Simulation summary

When cesium hexafluorobromate(V) (R-3m, No. 166) (uniaxially strained by +3% along [0001], zero transverse strain) is calculated with PBEsol, the E_strain is 0.755 meV atom⁻¹ and the σ (uniaxial, tension positive) is 0.439 GPa.
We ran MVS on C10H14O4Pt (P-1) (at 6 GPa) and found that its CBM effective mass is 1.77 mₑ.